Calculated properties

DLPNO-CCSD(T)/CBS//B3LYP-D4 plus ωB97M-V/SMD solvation run on reaction of HF with GeH2(SiH3)–SiH3 (model compound for SiGe) that cleaves the Ge–Si linkage in aqueous solution, 3 more waters included explicitly, 1 mol dm⁻³ etchant, proceeds directly with no adduct (remark: this method missed its lab check) finished: ΔG of the reactant complex vs. separated reactants (25 °C) = 31.4 kJ mol⁻¹, Gibbs energy of the transition state relative to the separated reactants (Ge-F forms, Ge-O forms, Ge-Si breaks and H transfer, 25 °C) = 192.5 kJ/mol, Gibbs energy ΔG of the post-reactive complex relative to the reactants at infinite separation (25 °C) = 31.1 kJ mol⁻¹